Cr3Sn (Pm-3n) / optB86b-vdW / N(E) within ~0.2 eV of E_F 0.993 states/eV per atom
La4GeAsTe2 (P2/m), (010) biaxial strain, ε = -1% / HSE / N(E) within ~0.2 eV of E_F 0.275 states/eV per atom / ΔE vs. the undeformed cell 2.418 meV/atom / mean in-plane normal stress in the tension-positive convention -1.241 GPa
Pt2NiAuAl6 (P3m1) / vdW-DF2 / N(E) within ~0.2 eV of E_F 0.191 states/eV per atom
SrAu2Ga2 (Fddd), with the lattice vectors of SrRh2Ga2 / GGA-PBEsol / N(E) within ~0.2 eV of E_F 0.448 states/eV per atom
CuBrI (Cmc21), at 4 GPa / r2SCAN+D3(BJ) / N(E) within ~0.2 eV of E_F 1.403 states/eV per atom
corundum-type vanadium(III) oxide, (11-20) biaxial strain, ε = -1% / DFT-LDA / N(E) within ~0.2 eV of E_F 0.701 states/eV per atom / spin polarization near the Fermi level 58.99 % / largest single-site spin moment (m_max) 0.930 μB [experiment: unstrained V2O3 (R-3c): ordered moment = 1.2 μB (for V)]
Mn5Pd (P-62m) / vdW-DF-cx / N(E) within ~0.2 eV of E_F 1.364 states/eV per atom
Si3NbC2N2 (R3m) / GGA-PBEsol / N(E) within ~0.2 eV of E_F 0.246 states/eV per atom